First-principles data

Crystal & System & Method & Remark & IAO partial charge on Ga in the ground state [e] \\
\hline
amorphous HfO2 on amorphous In3GaZn2O8 & Ga atom (bonded to 4 O at 1.79 to 1.94 Å; 2.4 Å from the defect's centre; 1.1 Å into the amorphous In3GaZn2O8 from the interface) at an O vacancy (charge +2; 0.5 Å into the amorphous In3GaZn2O8 from the interface) in a stack & HSE06 & one small model of the interface; includes a wider rearrangement of the stack & 1.00 \\
Al2O3 on GaN(0001) & Ga atom (bonded to 3 N at 1.91 to 1.93 Å and 1 O at 1.99 Å; 3.9 Å from the defect's centre; 0.9 Å into the GaN from the interface at the Ga face (0001) of GaN) at an O vacancy with added H (charge +3; 2.7 Å into the amorphous Al2O3 from the interface at the Ga face (0001) of GaN) in a stack & HSE06 & one small model of the interface; the glass has partly ordered; includes a wider rearrangement of the stack; atoms move off their sites; the passivant doesn't stay bonded at the defect & 0.94 \\
commensurately strained Al0.25Ga0.75N on (0001) GaN & Ga atom (bonded to 3 N at 1.86 to 1.87 Å; 2.4 Å from the defect's centre; 0.8 Å into the Al0.25Ga0.75N from the interface at the N face (000-1) of GaN) at an N vacancy (charge +3; 1.6 Å into the Al0.25Ga0.75N from the interface at the N face (000-1) of GaN) in a stack & HSE06 & one small model of the interface; the alloy is an ordered stand-in & 0.89 \\